At the DFT-r2SCAN level, Y₄BNS₂ [P2/m, #10] shows a mean distance from the B site to its 6 nearest neighbours of 2.574 Å.

According to DFT-r2SCAN, Sc₂InYB₂N₆ [Cm, #8] has a mean distance from the B site to its 6 nearest neighbours of 2.060 Å.